1. RuIr3 [I4/mmm], Co at the Ru position, 1 in 8: DFT (r2SCAN) a 3.821 Å, unit-cell parameter c 7.646 Å, mean distance between the dopant and its 12 nearest neighbours 2.701 Å, volume change per atom -0.414 %
2. Zr3Ir2RhAl3 [P-62m]: DFT (r2SCAN) a 7.068 Å, unit-cell parameter c 3.593 Å, theoretical density 8.995 g/cm^3, mean NN distance 2.652 Å, minimum nearest-neighbour distance 2.530 Å
3. Zr3CN2 [P-6m2], Cl at the C position, 1 in 6: DFT (r2SCAN) a 3.236 Å, unit-cell parameter c 16.75 Å, mean distance between the dopant and its 6 nearest neighbours 2.521 Å, volume change per atom 1.871 %
4. Mo2RuSe4 [P-1], S at the Se position (site 4 of 4), 1 in 16: hybrid DFT (HSE06) a 6.630 Å, b 6.674 Å, unit-cell parameter c 6.793 Å, mean distance between the dopant and its 4 nearest neighbours 2.449 Å, volume change per atom -0.781 %